Calculated properties

Crystal; Symmetry; System; Theory; Remark; Result
α-quartz O2Si; P3221, #154; As incorporated on the Si sublattice complexed with C incorporated on the Si sublattice, q = +1; DFT-r2SCAN; such values missed their lab check; "initial-state O 1s binding-energy shift from the perfect crystal (one atom 4.8 Å from the defect's centre) 0.75 eV; initial-state Si 2p binding-energy shift from the perfect crystal (one atom 4.9 Å from the defect's centre) 0.82 eV"
wurtzite AlN; -; Al vacancy complexed with an interstitial H atom, charge 0, spin 1, about Cs symmetry, nucleus: N with 3 Al at 1.87 to 1.89 Å, with the most spin, mean of 2 alike; DFT-HSE06; -; "principal ¹⁴N hyperfine value (smallest in size) -3.18 MHz; principal ¹⁴N hyperfine value (middle in size) -3.48 MHz; principal ¹⁴N hyperfine value (largest in size) 48.9 MHz; core-polarization part of the isotropic ¹⁴N hyperfine coupling -17.4 MHz"